Calculated properties

LiCdBiF6 (P3) | AM05 | calculated lowest direct bandgap: 4.894 eV
Sc2MgO4 (R3m) | r2SCAN+D3(BJ)-ATM | calculated lowest direct bandgap: 3.839 eV